MoNi3Pt2 (C2/m); r2SCAN with spin–orbit coupling; magnetic anisotropy constant 0.57 MJ/m³; magnetic anisotropy energy 0.14 meV per magnetic atom
Mn3N2 (R-3c); r2SCAN with spin–orbit coupling; magnetic anisotropy constant 0.76 MJ/m³; magnetic anisotropy energy 0.085 meV per magnetic atom
cobalt gallium boride Co6GaB2 (Immm); r2SCAN with spin–orbit coupling; magnetic anisotropy constant 0.25 MJ/m³; magnetic anisotropy energy 0.022 meV per magnetic atom; magnetic anisotropy field 0.63 T; magnetic hardness parameter 0.56; bound on the energy product 198 kJ/m³
NbMnIr6 intermetallic (P-6m2); r2SCAN with spin–orbit coupling; magnetic anisotropy constant 1.64 MJ/m³; magnetic anisotropy energy 1.2 meV per magnetic atom
iron germanide Fe3Ge (I4/mmm); r2SCAN with spin–orbit coupling; magnetic anisotropy constant 1.32 MJ/m³; magnetic anisotropy energy 0.13 meV per magnetic atom; magnetic anisotropy field 1.8 T; magnetic hardness parameter 0.70; bound on the energy product 671 kJ/m³
ScNb3Fe8 intermetallic (R3m); r2SCAN with spin–orbit coupling; magnetic anisotropy constant -0.70 MJ/m³; magnetic anisotropy energy -0.091 meV per magnetic atom
Pd2NiGa intermetallic (Fmmm); r2SCAN with spin–orbit coupling; magnetic anisotropy constant 0.11 MJ/m³; magnetic anisotropy energy 0.038 meV per magnetic atom
Zr2CoZn16 intermetallic (R3m); r2SCAN with spin–orbit coupling; magnetic anisotropy constant -0.0078 MJ/m³; magnetic anisotropy energy -0.013 meV per magnetic atom